Computed values

a free-standing (101) film of 6 cation layers cut from tetragonal (P42/nmc) HfO2, indexed on a 3.6 × 3.6 × 5.2 Å cell, bare, doped with 1 Ca for Hf and 1 O vacancy per 45 Å² cell, dopants in the middle layers
functional: r2SCAN on r2SCAN+rVV10 geometries
remark: not checked against measurements; the doped film is only metastable
solution energy (taking up rock-salt CaO and giving off monoclinic HfO2): -0.173 eV per Ca
magnitude of the change in the vacuum-level step ΔE_vac due to doping: 0.24 eV

free-standing rock-salt (Fm-3m) MgO(100) slab with 7 cation layers, 3×3 cell, bare, doped with 1 Ca for Mg per 79 Å² cell, dopants in the outermost cation layer
functional: one-shot HSE06 on r2SCAN+rVV10 orbitals and geometries
remark: not checked against measurements
solution energy (taking up rock-salt CaO and giving off rock-salt MgO): 0.037 eV per Ca